## B2 FeCo, La at infinite dilution
r2SCAN meta-GGA results
remark: it replaces Fe
enthalpy of solution at saturation: 4.19 eV
ΔV on adding the solute: 17.2 Å³ per solute atom
impurity moment μ_imp: -0.2 μB

## quartz (SiO₂) (P3₂21, no. 154), vacant oxygen site
r2SCAN meta-GGA results
metastable (2+/+) charge transition level above the VBM: 2.36 eV
metastable (+/0) charge transition level above the VBM: 0.86 eV

## Zn₀.₁₂₅Cu₀.₈₇₅WO₄ (P2/c, no. 13), random mixed crystal
HSE06 hybrid DFT results
remark: The cell didn't keep the structure that is given, since it was strained by 7%, so its values are those of a distorted form
calculated energy gap: 3.3 eV

## MnIr₂ (Cm, no. 8), (201̄) facet, top layer Mn₂Ir, then 3 Ir
r2SCAN meta-GGA results
WF: 5.0 eV

## DyP₅ (P2₁/m, no. 11), (010) facet, top layer P, then P and P, from the bulk band edges
r2SCAN meta-GGA results
remark: 4f levels left out
electron affinity χ: 5.1 eV

## Ag2SnTeS2 (Imm2), N on S's site
r2SCAN+rVV10 with HSE06 band edges results
number of unpaired electrons in the 0 charge state: 1
number of unpaired electrons in the -1 charge state: 0.00

## PrHo₃S₆ (P2₁/m, no. 11), zirconium dopant on a holmium site, site 2e at 0.16 0.25 0.59, in the growth that favours it most
r2SCAN with HSE06 band edges results
remark: further charges may be stable
energy of formation for net charge +1 with the electron chemical potential at the VBM: -1.52 eV
energy of formation for net charge 0 with the electron chemical potential at the VBM: 0.23 eV

## Ba3Al4O9 (P-1), Al vacancy, site 2i at 0.41 0.18 0.81
r2SCAN with HSE06 band edges results
remark: further charges may be stable
(2+/+) charge transition level above the VBM: 0.66 eV
(2+/+) charge transition level below the CBM: 4.76 eV
(+/0) charge transition level above the VBM: 1.10 eV
(+/0) charge transition level below the CBM: 4.32 eV
(0/-) charge transition level above the VBM: 1.46 eV
(0/-) charge transition level below the CBM: 3.96 eV

## CaGa2As2 (R-3m), Sn on As's site
r2SCAN with HSE06 band edges results
(0/-) charge transition level above the VBM: 0.01 eV
(0/-) charge transition level below the CBM: 0.39 eV

## SrPtZn (Pnma, no. 62), (101) facet, top layer Sr, then SrPt
r2SCAN meta-GGA results
out-of-plane displacement of outer strontium atoms (positive away from the slab centre): 0.09 Å

## NaY(PO₄)F (C2/m, no. 12), vacant sodium site
HSE06 hybrid DFT results
remark: further charges may be stable
(0/-) charge transition level above the VBM: 0.67 eV
(0/-) charge transition level below the CBM: 6.85 eV

## hafnon (HfSiO₄), complex formed by a vacant oxygen site and a vacant oxygen site
HSE06 hybrid DFT results
pairing energy (Va_O•• + Va_O•• → (Va_O-Va_O)••••, positive means attraction): 0.92 eV
pairing energy (Va_O× + Va_O•• → (Va_O-Va_O)••, positive means attraction): 0.97 eV
pairing energy (Va_O× + Va_O• → (Va_O-Va_O)•, positive means attraction): 1.22 eV
pairing energy (Va_O× + Va_O× → (Va_O-Va_O)×, positive means attraction): 0.18 eV
pairing energy (Va_O′′ + Va_O× → (Va_O-Va_O)′′, positive means attraction): 0.63 eV
pairing energy (Va_O′′ + Va_O′ → (Va_O-Va_O)′′′, positive means attraction): 0.44 eV

## Nd₃CuSnS₇ (P6₃, no. 173), (101̄0) facet, top layer S, then S and Nd, from the bulk band edges
r2SCAN meta-GGA results
remark: 4f levels left out
electron affinity χ: 3.6 eV

## monoclinic HfO₂, complex formed by a magnesium dopant on a hafnium site and a nitrogen dopant on an oxygen site
PBE0 results
metastable (2-/3-) charge transition level above the VBM: 2.95 eV

## KScMo₂O₈ (P3̄m1, no. 164), (101̄2) facet, top layer a half-occupied layer of O, then a half-occupied layer of O and MoO₂, from the bulk band edges
r2SCAN meta-GGA results
electron affinity χ: 4.0 eV

## Ti₃Pt₄Bi₂Sb₂ (I4̄2m, no. 121), (110) facet, top layer TiPt₂Sb₂, then Pt
r2SCAN meta-GGA results
WF: 4.4 eV